First-principles data

rhombohedral Hf2Co3Fe (space group R-3m) by SevenNet-l3i5 (machine-learned potential) -> elastic modulus C44 41.32 GPa, ν_VRH 0.370, longitudinal wave speed cL in a polycrystal 4.518 km/s, transverse wave speed cT in a polycrystalline solid 2.052 km/s, Debye temperature ΘD from the average sound velocity 287.3 K
orthorhombic Ga2InB2As5 (space group Imm2) by MACE-MPA-0 (machine-learned potential) -> Debye temperature ΘD from the average sound velocity 286.9 K